Simulation summary

formula  symmetry  case  functional  result  measured
monoclinic Ge(TeO₃)₂  P2₁/c  -  r2SCAN meta-GGA  κL along the highest-κ direction at room temperature (r2SCAN, BTE) 11.30 W/(m·K)  -
orthorhombic Mg₂CdTe₃  Imm2  temperature: 300  r2SCAN+rVV10  κL along the highest-κ direction at room temperature (r2SCAN, BTE) 6.24 W/(m·K); isotopically pure average lattice thermal conductivity at room temperature (r2SCAN, BTE) 5.54 W/(m·K); four-phonon contribution to the total scattering rate of heat-carrying phonons at room temperature (BTE, r2SCAN) 18.9 %; MFP below which phonons contribute 50% of κ_lat at room temperature (r²SCAN, BTE) 141.0 nm; r2SCAN phonon thermal conductivity in the a direction at room temperature from Boltzmann transport theory 6.24 W/(m·K); lattice thermal conductivity along the b axis at room temperature (BTE, r2SCAN) 4.90 W/(m·K)  -
monoclinic HfZrO₄  P2₁  -  r2SCAN meta-GGA  κL along the highest-κ direction at room temperature (r2SCAN, BTE) 10.10 W/(m·K)  -
chalcopyrite CuGaTe₂  -  temperature: 300  r2SCAN+rVV10  κL along the highest-κ direction at room temperature (r2SCAN, BTE) 13.21 W/(m·K); isotopically pure average lattice thermal conductivity at room temperature (r2SCAN, BTE) 13.47 W/(m·K); four-phonon contribution to the total scattering rate of heat-carrying phonons at room temperature (BTE, r2SCAN) 15.7 %; MFP below which phonons contribute 50% of κ_lat at room temperature (r²SCAN, BTE) 204.3 nm; r2SCAN phonon thermal conductivity in the a direction at room temperature from Boltzmann transport theory 13.21 W/(m·K); lattice thermal conductivity along the b axis at room temperature (BTE, r2SCAN) 13.21 W/(m·K)  thermal conductivity 0.064 W/(cm K) (chalcopyrite)
tetragonal Ag₂AlBS₄  I4̄  -  r2SCAN meta-GGA  κL along the highest-κ direction at room temperature (r2SCAN, BTE) 1.28 W/(m·K)  -
rhombohedral ZnBe₃Se₄  R3m  -  r2SCAN meta-GGA  κL along the highest-κ direction at room temperature (r2SCAN, BTE) 31.85 W/(m·K); κL(isotopically pure)/κL(natural) − 1 (r2SCAN, 300 K) 18.0 %  -
CuPt-ordered InGaP₂  -  -  r2SCAN+rVV10  κL along the highest-κ direction at room temperature (r2SCAN, BTE) 46.28 W/(m·K)  -
orthorhombic CdBeS₂  Pna2₁  -  r2SCAN+rVV10  κL along the highest-κ direction at room temperature (r2SCAN, BTE) 8.62 W/(m·K)  -
ThSe2  Pnma  -  r2SCAN+rVV10  κL along the highest-κ direction at room temperature (r2SCAN, BTE) 1.81 W/(m·K)  -
BaB2Se6  Cmce  -  r2SCAN meta-GGA  κL along the highest-κ direction at room temperature (r2SCAN, BTE) 0.69 W/(m·K)  -
orthorhombic OsAs₄  C222₁  -  r2SCAN meta-GGA  κL along the highest-κ direction at room temperature (r2SCAN, BTE) 14.44 W/(m·K)  -
orthorhombic PtSiSb  Pbca  -  r2SCAN+rVV10  κL along the highest-κ direction at room temperature (r2SCAN, BTE) 21.21 W/(m·K)  -
orthorhombic K₂PdAs₂  Cmcm  -  r2SCAN meta-GGA  κL along the highest-κ direction at room temperature (r2SCAN, BTE) 1.00 W/(m·K)  -
In3GaO6  R-3  -  r2SCAN meta-GGA  κL along the highest-κ direction at room temperature (r2SCAN, BTE) 12.47 W/(m·K)  -
tetragonal Li₂ZnSiTe₄  I4̄2m  -  r2SCAN meta-GGA  κL along the highest-κ direction at room temperature (r2SCAN, BTE) 6.93 W/(m·K)  -
tetragonal Li₂CaGeO₄  I4̄2m  -  r2SCAN meta-GGA  κL along the highest-κ direction at room temperature (r2SCAN, BTE) 8.84 W/(m·K)  -
orthorhombic CuAlSeS  I2₁2₁2₁  -  r2SCAN meta-GGA  κL along the highest-κ direction at room temperature (r2SCAN, BTE) 5.19 W/(m·K)  -
hexagonal CaGa₂P₂  P6₃/mmc  -  r2SCAN meta-GGA  κL along the highest-κ direction at room temperature (r2SCAN, BTE) 10.76 W/(m·K); κL(isotopically pure)/κL(natural) − 1 (r2SCAN, 300 K) 2.5 %  -
K2Sb4O11  C2/m  -  r2SCAN meta-GGA  κL along the highest-κ direction at room temperature (r2SCAN, BTE) 1.09 W/(m·K)  -
hexagonal SrSb₄O₁₁  P6₃22  temperature: 300  r2SCAN meta-GGA  κL along the highest-κ direction at room temperature (r2SCAN, BTE) 11.04 W/(m·K); isotopically pure average lattice thermal conductivity at room temperature (r2SCAN, BTE) 8.29 W/(m·K); four-phonon contribution to the total scattering rate of heat-carrying phonons at room temperature (BTE, r2SCAN) 4.4 %; MFP below which phonons contribute 50% of κ_lat at room temperature (r²SCAN, BTE) 100.1 nm; r2SCAN phonon thermal conductivity in the a direction at room temperature from Boltzmann transport theory 6.82 W/(m·K); lattice thermal conductivity along the b axis at room temperature (BTE, r2SCAN) 6.82 W/(m·K)  -
orthorhombic Mg₃CdS₄  Pmn2₁  temperature: 300  r2SCAN meta-GGA  κL along the highest-κ direction at room temperature (r2SCAN, BTE) 9.70 W/(m·K); isotopically pure average lattice thermal conductivity at room temperature (r2SCAN, BTE) 9.25 W/(m·K); four-phonon contribution to the total scattering rate of heat-carrying phonons at room temperature (BTE, r2SCAN) 9.8 %; MFP below which phonons contribute 50% of κ_lat at room temperature (r²SCAN, BTE) 136.1 nm; r2SCAN phonon thermal conductivity in the a direction at room temperature from Boltzmann transport theory 9.35 W/(m·K); lattice thermal conductivity along the b axis at room temperature (BTE, r2SCAN) 7.90 W/(m·K)  -
orthorhombic In₅As₃S₃  Pmm2  -  r2SCAN+rVV10  κL along the highest-κ direction at room temperature (r2SCAN, BTE) 6.33 W/(m·K)  -
monoclinic Cu₂CdGeTeS₃  Cm  -  r2SCAN+rVV10  κL along the highest-κ direction at room temperature (r2SCAN, BTE) 3.93 W/(m·K)  -
monoclinic Cu₂CdGeTe₃S  Cm  -  r2SCAN+rVV10  κL along the highest-κ direction at room temperature (r2SCAN, BTE) 4.30 W/(m·K)  -